Computed values

When Zr<sub>3</sub>CoIr (C2/m) is calculated with r2SCAN, the number of electrons in occupied 4d states per Zr atom is 3.1, the Zr 4d-band center vs. E<sub>F</sub> (occupied states) is -2.13 eV, the number of electrons in occupied 3d states per Co atom is 7.9, the Co 3d-band center vs. E<sub>F</sub> (occupied states) is -2.05 eV, the number of electrons in occupied 5d states per Ir atom is 7.9 and the Ir 5d-band center vs. E<sub>F</sub> (occupied states) is -3.37 eV. When CaCu5-type GdFe5 (P6/mmm) is calculated with r2SCAN, the 400–700 nm absorption cross section per volume of a sphere in water in the small-particle limit is 15 μm²/μm³ and the 700–1350 nm absorption cross section per volume of a sphere in water in the small-particle limit is 5.3 μm²/μm³.